Calculated properties

Formula; Space group; Functional; Result
orthorhombic Si₄C₃Ge; Pmm2; rev-vdW-DF2; "lattice constant a 2.831 Å; lattice constant b 3.033 Å; lattice constant c 12.84 Å; density 3.329 g/cm³; mean distance to the nearest neighbour 1.969 Å; shortest distance from Si to its first shell of neighbours 1.830 Å"
cubic Ag₃Bi; Pm3̄m; LDA; "lattice constant a 4.229 Å; density 11.70 g/cm³; mean distance to the nearest neighbour 2.990 Å; shortest distance from Bi to another atom 2.990 Å"